Computed values

Sn12GaCa3 [P4/mmm]; r2SCAN; electrons per atom (filled shells, Ga 4s) 1.7; band centre from the Fermi level (filled shells, Ga 4s) -4.56 eV; electrons per atom (filled shells, Ga 4p) 1.5; band centre from the Fermi level (filled shells, Ga 4p) -4.36 eV; electrons per atom (filled shells, Sn 5s) 1.7; band centre from the Fermi level (filled shells, Sn 5s) -6.72 eV
GaTa2Zr [Cmcm]; r2SCAN; nearest neighbours (Ta–Ga) 2.77 Å; nearest neighbours (Ta–Ta) 2.78 Å; nearest neighbours (Zr–Ga) 2.85 Å